First-principles data

| Formula | Space group | System | Functional | Typical spacing from one manganese atom to the closest other manganese atom [Å] | Typical distance d(Mn–Ru) to the closest Ru atom [Å] | Typical spacing from one ruthenium atom to the closest other ruthenium atom [Å] |
|---|---|---|---|---|---|---|
| Ru | P63/mmc | randomly placed Mn atoms on Ru sites, 12.0 per 100 lattice sites, begun with parallel moments | PBEsol | 2.58 | 2.55 | 2.59 |